Computed values

formula; symmetry; case; theory; energy difference ΔE with respect to the unstrained lattice [meV per atom]; average in-plane stress (σxx + σyy)/2 (tensile > 0) [GPa]
beta-triberyllium dinitride; -; biaxial ε∥ = +1.5%, (0001) plane; PET-OMAD-S (machine-learned potential); 5.363; 8.228
ordered ZnS0.5Se0.25Te0.25; Pm, no. 6; biaxial ε∥ = -1.6%, (001) plane; PET-OMAD-S (machine-learned potential); 4.224; -1.921
Mo5Al; Cmmm, no. 65; biaxial ε∥ = +0.75%, (010) plane; PET-OMat-S (machine-learned potential); 1.693; 2.331
calcium dihydride; Fm-3m, no. 225; biaxial ε∥ = -1%, (001) plane; DFT (LDA); 1.024; -1.143